ordered Hf0.5Zr0.5O2 (space group Pc), Mg_{Hf}-Y_{Hf} associate, an ordered alloy
functional: DFT (r2SCAN)
remark: the host may rearrange around Mg_Hf–Y_Hf(+1); Mg_Hf–Y_Hf can rearrange into a lower defect
charge-state transition level (+1/0) referenced to the VBM: -0.09 eV

Be1 Hg4 Se5 (space group I-4), Hg_{i} center
functional: hybrid DFT (HSE06)
remark: further charges may be stable
charge-state transition level (+2/+1) referenced to the VBM: 0.62 eV
charge-state transition level (+2/+1) under the CBM: 0.00 eV
charge-state transition level (+1/0) referenced to the VBM: 0.62 eV
charge-state transition level (+1/0) under the CBM: 0.00 eV

Mg2TiO4 (space group P4122), Sm on Mg's site, site 4c at 0.25 0.25 0.38
functional: r2SCAN with HSE06 band edges
remark: further charges may be stable; 4f levels left out
charge-state transition level (+1/0) referenced to the VBM: 4.21 eV
charge-state transition level (+1/0) under the CBM: 1.03 eV

ordered In0.25Al0.75N (space group Cm), Si_{Al} center, site 2a at 0.5 0 0.5
functional: DD-RSH-CAM
charge-state transition level (+1/0) referenced to the VBM: 4.05 eV
charge-state transition level (+1/0) under the CBM: 0.04 eV

Pt1 S2 (space group R-3m), V_{Pt} center
functional: r2SCAN+rVV10 with HSE06 band edges
charge-state transition level (+1/0) referenced to the VBM: 0.52 eV
charge-state transition level (+1/0) under the CBM: 1.55 eV
charge-state transition level (0/−1) referenced to the VBM: 1.63 eV
charge-state transition level (0/−1) under the CBM: 0.44 eV
charge-state transition level (−1/−2) referenced to the VBM: 1.81 eV
charge-state transition level (−1/−2) under the CBM: 0.27 eV

B4 W1 Y1 (space group Pbam), C_{B} center, site 4h at 0.13 0.97 0.5
functional: hybrid DFT (HSE06)
charge-state transition level (+1/0) referenced to the VBM: 0.42 eV
charge-state transition level (+1/0) under the CBM: 0.00 eV

I6 Li2 O18 Pt1 (space group P3), H_{i} center
functional: r2SCAN with HSE06 band edges
remark: further charges may be stable
charge-state transition level (+1/0) referenced to the VBM: 2.31 eV
charge-state transition level (+1/0) under the CBM: 1.23 eV

Ag3 P1 S4 (space group Pmn21), H_{i} center
functional: hybrid DFT (HSE06)
charge-state transition level (+1/−1) referenced to the VBM: 1.50 eV
charge-state transition level (+1/−1) under the CBM: 0.74 eV

Al1 Ga2 N3 (space group Imm2), Si_{Al} center
functional: r2SCAN with HSE06 band edges
charge-state transition level (+1/0) referenced to the VBM: 3.73 eV
charge-state transition level (+1/0) under the CBM: 0.04 eV

Ga1 N4 P1 Zn2 (space group I-4), N_{Zn} center, site 2a at 0 0 0
functional: DD-RSH-CAM
remark: further charges may be stable
charge-state transition level (0/−1) referenced to the VBM: 3.03 eV
charge-state transition level (0/−1) under the CBM: 1.43 eV
charge-state transition level (−1/−2) referenced to the VBM: 3.30 eV
charge-state transition level (−1/−2) under the CBM: 1.17 eV

Cu2 O4 W1 (space group P-1), F_{O} center, site 2i at 0.49 0.45 0.66
functional: hybrid DFT (HSE06)
charge-state transition level (+1/0) referenced to the VBM: 1.19 eV
charge-state transition level (+1/0) under the CBM: 1.15 eV
charge-state transition level (0/−1) referenced to the VBM: 1.93 eV
charge-state transition level (0/−1) under the CBM: 0.41 eV

RbTi2Br9 (space group P2/c), Ta on Ti's site
functional: r2SCAN+rVV10 with HSE06 band edges
charge-state transition level (+1/0) referenced to the VBM: 1.77 eV
charge-state transition level (+1/0) under the CBM: 0.92 eV
charge-state transition level (0/−1) referenced to the VBM: 2.55 eV
charge-state transition level (0/−1) under the CBM: 0.14 eV

bixbyite In2O3 (space group Ia-3), Zn on In's site
functional: PBE0
charge-state transition level (0/−1) referenced to the VBM: 1.18 eV

Cd3 O5 Si1 (space group P4/nmm), V_{O} center, site 2c at 0.25 0.25 0.89
functional: hybrid DFT (HSE06)
remark: further charges may be stable
charge-state transition level (+2/0) referenced to the VBM: 2.04 eV
charge-state transition level (+2/0) under the CBM: 0.48 eV

monoclinic Ba2TiO4, O_{i} center
functional: r2SCAN with HSE06 band edges
remark: further charges may be stable
charge-state transition level (+2/+1) referenced to the VBM: 0.20 eV
charge-state transition level (+2/+1) under the CBM: 5.54 eV
charge-state transition level (+1/0) referenced to the VBM: 0.80 eV
charge-state transition level (+1/0) under the CBM: 4.93 eV
charge-state transition level (0/−2) referenced to the VBM: 2.49 eV
charge-state transition level (0/−2) under the CBM: 3.25 eV

coesite (SiO2), Si_{i} center
functional: r2SCAN with HSE06 band edges
charge-state transition level (+1/0) referenced to the VBM: 4.19 eV
charge-state transition level (+1/0) under the CBM: 3.52 eV
charge-state transition level (0/−1) referenced to the VBM: 6.15 eV
charge-state transition level (0/−1) under the CBM: 1.56 eV
charge-state transition level (−1/−2) referenced to the VBM: 6.80 eV
charge-state transition level (−1/−2) under the CBM: 0.91 eV

Ga1 In1 O4 Zn1 (space group P2/m), Si_{Ga}-F_{i} associate, an ordered alloy
functional: PBE0
remark: Si_Ga–F_i(+2) can rearrange into a lower defect; Si_Ga–F_i can rearrange into a lower defect; the host may rearrange around Si_Ga–F_i(+2)
charge-state transition level (+2/+1) referenced to the VBM: 0.52 eV

rock salt PbS, H_{i} center
functional: r2SCAN+rVV10 with HSE06 band edges
charge-state transition level (+1/−1) referenced to the VBM: 0.69 eV
charge-state transition level (+1/−1) under the CBM: 0.12 eV

ZnWN2 (space group P63/mmc), Zn vacancy
functional: hybrid DFT (HSE06)
charge-state transition level (0/−1) referenced to the VBM: 0.01 eV
charge-state transition level (0/−1) under the CBM: 0.95 eV
charge-state transition level (−1/−2) referenced to the VBM: 0.04 eV
charge-state transition level (−1/−2) under the CBM: 0.92 eV

β-V2O5 (space group P21/m), interstitial H
functional: hybrid DFT (HSE06)
remark: further charges may be stable
charge-state transition level (+1/0) referenced to the VBM: 2.41 eV
charge-state transition level (+1/0) under the CBM: 0.48 eV

tetragonal LaVO4 (space group I41/amd), vanadium antisite on the La site
functional: DD-RSH-CAM
charge-state transition level (+2/+1) referenced to the VBM: 0.89 eV
charge-state transition level (+2/+1) under the CBM: 5.36 eV
charge-state transition level (+1/0) referenced to the VBM: 2.92 eV
charge-state transition level (+1/0) under the CBM: 3.33 eV
charge-state transition level (0/−1) referenced to the VBM: 4.15 eV
charge-state transition level (0/−1) under the CBM: 2.10 eV

cotunnite HfO2 (space group Pnma), O_{i} center
functional: DD-RSH-CAM
charge-state transition level (+2/0) referenced to the VBM: 1.25 eV
charge-state transition level (+2/0) under the CBM: 4.41 eV
charge-state transition level (0/−2) referenced to the VBM: 3.88 eV
charge-state transition level (0/−2) under the CBM: 1.79 eV

4H-SiC (space group P63mc), Be_{Si}-P_{C} associate
functional: DFT (r2SCAN)
charge-state transition level (+1/0) referenced to the VBM: -0.05 eV
charge-state transition level (0/−1) referenced to the VBM: 0.44 eV

Ba3 C3 Ir1 N3 (space group P63/m), V_{C} center
functional: hybrid DFT (HSE06)
charge-state transition level (−1/−2) referenced to the VBM: 1.01 eV
charge-state transition level (−1/−2) under the CBM: 0.13 eV